{"formula": "MgNbRh₂", "sg": "P4/mmm", "xc": "GGA-PBEsol", "computed band gap [eV]": 0.00}
{"formula": "BeMgSn₂Sb₄", "sg": "I-42m", "xc": "r²SCAN", "computed band gap [eV]": 0.00}
{"formula": "Ti₂N₂O", "sg": "Fmmm", "xc": "HISS", "computed band gap [eV]": 2.33}
{"formula": "GdCu₄In", "sg": "F-43m", "xc": "rev-vdW-DF2+U", "computed band gap [eV]": 0.00}
{"formula": "SrMgAg₂In₂", "sg": "P-3m1", "xc": "SG4", "computed band gap [eV]": 0.00}
{"formula": "MnAu₂Ga", "sg": "Fm-3m", "case": "[110] axis strained uniaxially by -1.2%", "xc": "r²SCAN", "computed band gap [eV]": 0.00}
{"formula": "LuGaAl2O6", "sg": "R3m", "xc": "AK13", "computed band gap [eV]": 4.09}
{"formula": "GeSi₂", "sg": "P-3m1", "xc": "WC", "computed band gap [eV]": 0.44}
{"formula": "VFeSb", "sg": "F-43m", "case": "+1.5% uniaxial strain along [001], other dimensions held", "xc": "GW (G0W0@PBEsol)", "computed band gap [eV]": 0.41}
{"formula": "PbZn₂CdSe₂Te₂", "sg": "Cm", "xc": "v2-sregTM", "computed band gap [eV]": 1.09}
{"formula": "GaBNP", "sg": "P3m1", "case": "under biaxial strain of -3.6% in the (0001) plane, other dimensions fixed", "xc": "LAK", "computed band gap [eV]": 1.11}
{"formula": "CdCl2-type MgCl₂", "xc": "LDA", "computed band gap [eV]": 5.25, "observed": "band gap = 9.2 eV"}
{"formula": "CrCo₂", "sg": "C2/m", "case": "fixed CrRh₂ cell", "xc": "r²SCAN", "computed band gap [eV]": 0.00}
{"formula": "Lu₄Au₃Li", "sg": "P4/mmm", "xc": "PBEsol+SOC", "computed band gap [eV]": 0.00}
{"formula": "Al2Se2Te", "sg": "I41md", "case": "at 8 GPa", "xc": "r²SCAN", "computed band gap [eV]": 2.46}
{"formula": "NbZrAg", "sg": "I4mm", "xc": "HSE", "computed band gap [eV]": 0.00}
{"formula": "PtPdIn", "sg": "C2/m", "xc": "SG4", "computed band gap [eV]": 0.00}
{"formula": "BaNiPF", "sg": "P4/nmm", "case": "+1.6% biaxial strain in the (001) plane, other dimensions held", "xc": "BEEF-vdW", "computed band gap [eV]": 0.00}
{"formula": "W₃MoS₄O₄", "sg": "Pm", "case": "[100] axis strained uniaxially by -3%", "xc": "HISS", "computed band gap [eV]": 1.59}
{"formula": "Ga2Y2BN5", "sg": "Imm2", "xc": "r²SCAN", "computed band gap [eV]": 1.21}
{"formula": "Pt₅InGe", "sg": "P4/mmm", "xc": "TM", "computed band gap [eV]": 0.00}
{"formula": "SrCaS2", "sg": "R-3m", "xc": "PBEsol+D3(BJ)", "computed band gap [eV]": 2.09}
{"formula": "Sc2HfCo3", "sg": "P4/mmm", "xc": "HSE", "computed band gap [eV]": 0.00}
{"formula": "AlZn", "sg": "Cm", "case": "fixed AlCu cell", "xc": "HSE", "computed band gap [eV]": 0.00}
{"formula": "ordered Si₀.₅Ge₀.₅", "sg": "P6₃/mmc", "xc": "WC", "computed band gap [eV]": 0.00, "observed": "Si0.5Ge0.5 (alloy, amorphous): optical gap = 1.45 eV (film, hydrogenated a-Si,Ge:H, about 50 at.% Ge, glow discharge, Tauc plot)"}
{"formula": "Ca₄Ni", "sg": "Pm-3m", "xc": "SCAN+rVV10", "computed band gap [eV]": 0.00}
{"formula": "Zn₂SnSe₄", "sg": "P-42m", "xc": "HSE", "computed band gap [eV]": 1.45}
{"formula": "CrO₂", "sg": "R3m", "xc": "HSE06+D3(BJ)", "computed band gap [eV]": 0.66}
{"formula": "Zr₃Hf₂AlC₂", "sg": "P3m1", "case": "fixed Zr₃Ta₂AlC₂ cell", "xc": "SCAN", "computed band gap [eV]": 0.00}
{"formula": "MgSnTe₂", "sg": "P3m1", "xc": "revM06", "computed band gap [eV]": 3.06}
{"formula": "V4AgAlC2", "sg": "P-6m2", "xc": "HSE", "computed band gap [eV]": 0.00}
{"formula": "CsKPdGe₂", "sg": "P-6m2", "case": "(10-10) in-plane biaxial strain of -1%", "xc": "HSE", "computed band gap [eV]": 0.83}